Zn6AgTi7O21 (space group P1, triclinic), pair in the middle configuration; PBEsol (remark: doubtful: the cell isn't fully relaxed); calculated widest gap near the Fermi level: 1.992 eV; calculated gap between filled and empty levels: 0.040 eV
Cd4SeSPo2 (space group I-4, tetragonal); HSE06; hole mass (harmonic mean over directions): 0.150 m_e; energy of mixing from Cd2SPo and Cd2SePo in the I-42d structure: 0.624 meV/atom
HfIrPtNi (space group Pmmm), Fe substituting for Pt, 1 in 8; PET-OMat-S (machine-learned potential); substitution energy: 1.45 eV
Cu8P (space group I4/mmm, tetragonal); PBEsol; lowest optical phonon at the zone centre (negative if imaginary): 120.0 cm⁻¹
BiTeO4 (space group P1), Pb substituting for Bi (site 3 of 3), 1 in 8; PBEsol (remark: doubtful); net spin moment of the cell: 0.333 μB; largest spin moment on one atom: 0.056 μB
Ta5TiWCo5 (space group Cm, monoclinic); PBEsol (remark: not the ground state); net magnetic moment: 0.53 μB/atom
RbGaBiH (space group P3m1, trigonal); SG4; shear modulus (Hill average): 13.21 GPa; Young's modulus (Hill average): 33.22 GPa; elastic constant C11: 58.78 GPa; elastic constant C12: 20.78 GPa; elastic constant C13: 10.89 GPa
HfNb2Ge, (001) film, ~8 Å thick, indexed on the ordered crystal's axes; BEEF-vdW; work function: 4.37 eV